First-principles data

crystal & symmetry & theory & remark & bulk modulus [GPa] \\
\hline
Pd$_2$Ni & Immm & MEAM (force field) & - & 190 \\
Ir2RhCo3 & P3m1 & MACE-MPA-0 (machine-learned potential) & - & 267 \\
HgZn$_2$S$_3$ & P3m1 & PET-OMat-S+D3(BJ) (machine-learned potential) & - & 68 \\
ScHfTi$_2$Sb$_2$ & I4mm & PBEsol & - & 115 \\
RaZnPF & P4/nmm & HISS+SOC & - & 58 \\
ScAl$_3$Te$_6$ & R3 & r2SCAN & - & 41 \\
ZrSn$_2$Se$_6$ & P$\bar{3}$1m & rVV10 & doubtful: it relaxed to a cell whose proportions differ from the given one's by over 8% & 34 \\
YTi$_2$Al$_4$ & I4/mmm & PET-OMat-S (machine-learned potential) & - & 83 \\